Crystal, Case, Functional, Remark, Result
zero-bias junction of FE Hf0.5Zr0.5O2(001) (Pca2_1) with N-terminated TiN(111) on both sides, "8 cation planes thick, ordered alloy, rock-salt TiN strained to fit the film, abrupt single-domain model, polarization counted from cubic fluorite, with 1 O removed for each outermost cation at its top interface, polarized away from the top interface", RPBE on r2SCAN+rVV10 geometries, not checked against measurements, normal component of the electric field within the film (negative if directed against the polarisation) 11.6 MV/cm
"short-circuited Pt/PbTiO3/Pt heterostructure (tetragonal P4mm film, all layers (001)-oriented)", "17 cation planes thick, ending in TiO2, fcc Pt strained to fit the film, abrupt single-domain model, with Al in place of all the outermost cations at its top interface, polarized toward the top interface, reached by spontaneous reversal from the opposite polarity", r2SCAN+rVV10, "not checked against measurements; carriers spilled into the film in r2SCAN+rVV10, so barriers and fields reflect a pinned band edge, not the interface", normal component of the electric field within the film (negative if directed against the polarisation) -2.4 MV/cm
shorted thin-film capacitor of wurtzite-structured Al0.67Sc0.33N(0001) with Ti-terminated TiN(111) as top and bottom electrodes, "8 cation planes thick, ordered alloy with zigzag chains of the rarer cation, rock-salt TiN strained to fit the film, single domain, with Y in place of all the outermost cations at its top interface, polarized away from the top interface", PBEsol on r2SCAN+rVV10 geometries, "not checked against measurements; the electrode is strained by up to 5.6%; carriers spilled into the film in r2SCAN+rVV10, so barriers and fields reflect a pinned band edge, not the interface", normal component of the electric field within the film (negative if directed against the polarisation) 13.4 MV/cm
shorted capacitor of wurtzite Al0.67Sc0.33N (0001) on Pt(111) and under Hf-ended HfN(111), "8 cation planes thick, ordered alloy with zigzag chains of the rarer cation, fcc Pt and rock-salt HfN strained to fit the film, abrupt single-domain model, polarized toward the top interface", RPBE on r2SCAN+rVV10 geometries, not checked against measurements; a band edge may be pinned at the Fermi level, normal component of the electric field within the film (negative if directed against the polarisation) -7.0 MV/cm
shorted Ru(0001)/t-Hf0.5Zr0.5O2(100) (P42/nmc)/Ru(0001) capacitor, "8 cation planes thick, ordered alloy, clamped to the polar phase's lattice, pseudocubic indices, fourfold axis in the plane along the polar phase's long axis, hcp Ru strained to fit the film, abrupt single-domain model", LDA on r2SCAN+rVV10 geometries, not checked against measurements; the electrode is strained by up to 5.9%, out-of-plane electric field strength in the film 0.4 MV/cm
shorted thin-film capacitor of wurtzite-structured Al0.86Sc0.14N(0001) with N-terminated TaN(111) as top and bottom electrodes, "8 cation planes in the film, cation-ordered with zigzag chains of the minority species, lattice mismatch taken up by straining the rock-salt TaN, sharp-interface monodomain model", LDA on r2SCAN+rVV10 geometries, not checked against measurements; an electrode reconstructed, normal component of the electric field within the film (negative if directed against the polarisation) -0.4 MV/cm
shorted metal-ferroelectric-metal structure of Pca2_1 Hf0.5Zr0.5O2(001) with W(110) as top and bottom electrodes, "8 cation planes thick, ordered alloy, bcc W strained to fit the film, single domain, polarization counted from cubic fluorite, with Si in place of all the outermost cations at its top interface, polarized away from the top interface", RPBE on r2SCAN+rVV10 geometries, not checked against measurements; an interface reacted, normal component of the electric field within the film (negative if directed against the polarisation) 0.9 MV/cm
shorted Rh(110)/t-ZrO2(100) (P42/nmc)/Rh(110) capacitor, "8 cation planes, clamped to the polar-phase lattice, pseudocubic indexing, fourfold axis in-plane along the polar phase's long axis, fcc rhodium electrodes lattice-matched to the film, ideally abrupt, monodomain", RPBE on r2SCAN+rVV10 geometries, not checked against measurements, out-of-plane electric field strength in the film 0.0 MV/cm